DFT results

At the r2SCAN+rVV10 level, ThSiO4 in I41/amd, no. 141 shows a net magnetization of 0.00 μB/atom.
According to r2SCAN meta-GGA, LaPtP in P-6m2 has a net magnetization of 0.00 μB/atom.